Computed values

Ac2SiCl2 in P-3m1, trigonal | HSE06 hybrid DFT | calculated E_g (direct): 1.07 eV | calculated band gap with SOC: 0.98 eV | calculated minimum vertical band gap in the presence of SOC: 0.98 eV
Pd2LaF11 in I4/mcm, tetragonal | r2SCAN meta-GGA | C11: 115 GPa | C12: 74.6 GPa | C13: 55.9 GPa | C33: 99.0 GPa | C44: 41.1 GPa | C66: 47.4 GPa
Zn3Rh2Ti3 in P-62m, hexagonal | r2SCAN meta-GGA | volume per atom: 15.4 Å^3/atom
BaAs in Immm, orthorhombic | r²SCAN+rVV10 | convex hull distance ΔE_hull: 48 meV atom⁻¹ | E_coh: 3.90 eV/atom | mass per unit volume: 4.69 g/cm³
Rh12LaB6 in R-3m, rhombohedral | r2SCAN meta-GGA | imaginary dielectric function ε_2 (interband only) at 3 eV: 16 | imaginary dielectric function ε_2 (interband only) at 5 eV: 8.8
C15H15NO6S in P-1, triclinic | r²SCAN+rVV10 | volume per atom: 9.6 Å^3/atom
Sn2InMnSe5 in Cmc21, orthorhombic | r²SCAN+rVV10 | bulk modulus K: 24 GPa
AlRh4Ti2Y in R-3m, rhombohedral | r2SCAN meta-GGA | density of states at the Fermi level: 1.08 per eV per atom
Sc2TiGaC in P4/mmm | r2SCAN meta-GGA | volume per atom: 16.5 Å^3/atom
AlNi8Ge2 in Immm, orthorhombic | r2SCAN meta-GGA | average Bader volume of Ni: 12.0 Å³ | average Bader volume of Al: 5.2 Å³ | average Bader volume of Ge: 12.7 Å³
Ag2SrSb2 in I4/mmm, tetragonal | r²SCAN+rVV10 | imaginary dielectric function ε_2 (interband only) at 3 eV: 12 | imaginary dielectric function ε_2 (interband only) at 5 eV: 6.4
Fe2AgSr2N3 in C2/c, monoclinic | HSE06 hybrid DFT | calculated E_g (direct): 1.46 eV
Al5Pd3La in Cmcm, orthorhombic | r2SCAN meta-GGA | Pd–Al nearest-neighbor distance: 2.45 angstrom | La–Pd nearest-neighbor distance: 3.40 angstrom
Al3InPt4La2 in P-4m2, tetragonal | r2SCAN meta-GGA | imaginary dielectric function ε_2 (interband only) at 0.5 eV: 70 | imaginary dielectric function ε_2 (interband only) at 0.75 eV: 51 | imaginary dielectric function ε_2 (interband only) at 1 eV: 42 | imaginary dielectric function ε_2 (interband only) at 1.25 eV: 19 | imaginary dielectric function ε_2 (interband only) at 1.5 eV: 17 | imaginary dielectric function ε_2 (interband only) at 2 eV: 12
Sn2Ag2HfSc in P3m1, trigonal | r2SCAN meta-GGA | G: 43.7 GPa | Young's modulus of elasticity: 113 GPa | Poisson's ratio: 0.30 | mass per unit volume: 8.96 g/cm³ | B: 89.6 GPa | universal anisotropy index A^U: 0.18
MgWPt6 in P4/mmm | r2SCAN meta-GGA | ⟨q_Bader⟩(Mg): 1.65 e | ⟨q_Bader⟩(W): 1.46 e | ⟨q_Bader⟩(Pt): -0.52 e
RhSrF6 in R-3, rhombohedral | r2SCAN meta-GGA | E_f: -2.72 eV/atom
Y2Cu2Sn in Cmmm | r2SCAN meta-GGA | calculated band gap with SOC: 0.00 eV
Ba2CaAg3Bi4 in P-4m2 | r²SCAN+rVV10 | magnitude of the Ca quadrupole coupling constant: 0.591 MHz | highest nuclear quadrupole resonance frequency of calcium: 0.127 MHz
Li3InU3Se8 in R-3m | r2SCAN meta-GGA | 4p orbital population per Se atom (occupied states): 4.6 | centroid of the occupied Se 4p PDOS (E_F = 0): -3.23 eV
Cd3SeS2 in Fdd2, orthorhombic | r²SCAN+rVV10 | Cd–S nearest-neighbor distance: 2.53 angstrom | Cd–Se nearest-neighbor distance: 2.63 angstrom
Mo3Y2Si4 in P21/c, monoclinic | r2SCAN meta-GGA (remark: metallic, and in good metals electrons carry most of the heat) | Pugh ratio (K/G): 1.55 | longitudinal acoustic velocity: 6.92 km s⁻¹ | transverse sound velocity: 4.07 km s⁻¹ | mean sound velocity v_m: 4.51 km s⁻¹ | Θ_D: 525 K | κ_min: 1.3 W/(m K)
TiNiCa3O6 in R-3c, rhombohedral | r²SCAN+U | electron band mass: 14.00 m_0
RbN2H6Cl in Ibam, orthorhombic | r²SCAN+rVV10 shifted to the HSE06 gap | long-wavelength limit of the optical refractive index n_∞: 1.56 | high-frequency dielectric constant: 2.43 | index of refraction at 589 nm: 1.57 | Δn(λ → ∞): 0.005 | birefringence Δn at 589 nm: 0.005 | Abbe number V_d: 58
InZn2Mg in P4/mmm, tetragonal | r2SCAN meta-GGA | plasma frequency ω_p: 9.71 eV | RMS Fermi velocity: 14.8 ×10⁵ m/s | ρ_0λ product: 7.90 ×10⁻¹⁶ Ω m² | minimum unscreened plasma frequency: 9.48 eV | maximum Drude plasma frequency: 10.15 eV | product of resistivity and electron mean free path along the most favourable axis: 7.29 ×10⁻¹⁶ Ω m²
BaIr2GeAs in I4mm | r2SCAN meta-GGA | G: 47.2 GPa | Young's modulus of elasticity: 120 GPa | Poisson's ratio: 0.27 | mass per unit volume: 10.2 g/cm³ | B: 82.9 GPa | universal anisotropy index A^U: 1.1
C14H10S5 in P-1, triclinic | r²SCAN+rVV10 | hole effective mass at 19° from the normal to the bc plane: 1.1 m_0 | effective mass of holes in a direction inclined at 12° to [111]: 3.5 m_0 | effective mass of holes in a direction inclined at 15° to [11−1]: 5.8 m_0
V3CrSe6 in P-1, triclinic | r2SCAN meta-GGA | ρλ along the worst axis: 276 ×10⁻¹⁶ Ω m² | current spin polarisation P: 100 %
ULa3Cs3S8 in R-3m, rhombohedral | r²SCAN+rVV10 | electron band mass: 3.10 m_0
Sr2GeO4 in P21/m | r2SCAN meta-GGA | Pugh ratio (K/G): 3.00 | longitudinal acoustic velocity: 4.39 km s⁻¹ | transverse sound velocity: 2.11 km s⁻¹ | mean sound velocity v_m: 2.37 km s⁻¹ | Θ_D: 281 K | κ_min: 0.76 W/(m K)
zinc aluminum sulfide (ZnAl2S4) in I-42m, tetragonal | r²SCAN shifted to the HSE06 gap | direct optical absorption onset E_onset at 1 μm⁻¹: 4.34 eV | calculated onset–gap separation (E_onset − E_gap): 0.27 eV | direct optical absorption onset E_onset at 10 μm⁻¹: 5.24 eV | direct contribution to the absorption coefficient at 589 nm: 0.00 per μm | maximum theoretical PV efficiency for a 0.5-micrometer-thick absorber (direct absorption only): 0.0 %
Sn2AuBa in Cmcm, orthorhombic | r2SCAN meta-GGA | density of states at the Fermi level with spin-orbit coupling: 0.30 per eV per atom